First-principles data

* zinc-blende InP (space group F-43m), Be on In's site next to S on P's site, charge 0, atom: Be with 3 P at 2.22 Å and 1 S at 2.36 Å, part of the defect: PBEsol ΔSCF on r2SCAN geometries (remark: such values missed their lab check, which had only other elements; one k-point can split like atoms by about 0.3 eV) Be 1s core-level binding energy shift relative to substitutional Be on the In site in charge state -1 0.71 eV